Simulation summary

Crystal; Case; Method; Remark; Result
amorphous SiO₂ with a surface OH concentration of 4.1 × 10¹⁴ cm⁻²; "etch step (*O)SiF3 + CHF3(g) → *OCHF2 + SiF4(g) (CHF3 breaking the last Si-O back bond; once the site has reacted with 2 HF), initial d(Si-F) = 1.56, 1.57, 1.57 Å and d(Si-O) = 1.60 Å at the reacting Si, 1.60 Å bond broken, cell area 1.45 nm²"; HSE06-D3(BJ)//r2SCAN+rVV10 with a CCSD(T) cluster correction; "not checked against measurements; a better way to the gas may need less; one patch of a glass that a learned potential made; one site of one small amorphous model; the surface is metastable, as it has a lower form"; energy required to desorb the volatile reaction product 0.30 eV
hydroxylated monoclinic ZrO2(-111), with 4.5 bridging OH per nm²; "reaction O-H* + O-ZrBr3* → (O)2ZrBr2* + HBr (later ligand exchange; following O-H* + ZrBr4 → O-ZrBr3* + HBr; the grafted Zr is bonded to two O and one OH of the surface), 1.33 nm² cell"; ωB97M-V//r2SCAN+rVV10; "not checked against measurements; may be largely strain"; energy cost of desorbing the gaseous product from the surface 0.60 eV
pristine GaAs(110); "etch step *Ga + *AsH2 + HF(g) → *Ga-F + AsH3(g) (HF turning AsH2 into AsH3; once the site has reacted with 2 HF), simulation box with 1.35 nm² in-plane area"; RPBE//r2SCAN+rVV10; "not checked against measurements; a better way to the gas may need less"; energy required to desorb the volatile reaction product 0.27 eV
clean ZrN(100) surface; "etch step *NH2 + *NH → *N + NH3(g) (NH3 forming from NH2 and a neighbouring NH; once the site has reacted with 3 HF), periodic surface cell, 1.36 nm² in area"; RPBE//r2SCAN+rVV10; "not checked against measurements; a better way to the gas may need less; its electronic state is in doubt"; desorption energy of the gaseous reaction product 0.95 eV
amorphous InGaZnO4 with 6.9 OH per nm²; etch step *Zn + *OH + HF(g) → *Zn-F + H2O(g) (HF turning OH into H2O, with its F going to Zn), 1.16 nm² cell; r2SCAN+rVV10; "not checked against measurements; a better way to the gas may need less; one patch of a glass that a learned potential made; the surface is metastable, as it has a lower form"; desorption energy of the gaseous reaction product 1.57 eV
β-Si3N4(0001) with 6.0 Si-H and 6.0 NH per nm²; etch step (*N)2(*NH)SiH + HF(g) + H2O(g) → (*N)(*NH)SiHF + *NH + H2O(g) (HF breaking the Si-N back bond (to *N), with H2O as the proton's relay), 1.50 nm² cell; RPBE//r2SCAN+rVV10; "not checked against measurements; a better way to the gas may need less"; energy required to desorb the volatile reaction product 0.07 eV
NiCl₂ (10-14) surface; ligand transfer Cl* + HBr → Br* + HCl, which hands Br to a top Ni atom (originally bonded to 5 Cl), periodic surface cell, 1.44 nm² in area; RPBE//r2SCAN+rVV10; "not checked against measurements; includes a rearrangement after desorption"; desorption energy of the gaseous reaction product -1.19 eV
amorphous AlOF; ligand transfer F* + SiBr4 → Br* + SiFBr3, which hands Br to a top Al atom (originally bonded to 4 F and 2 O), 1.39 nm² cell; ωB97M-V//r2SCAN+rVV10; "not checked against measurements; includes a rearrangement after desorption; one site of one small amorphous model; the starting site has a lower form"; desorption energy of the gaseous reaction product -0.11 eV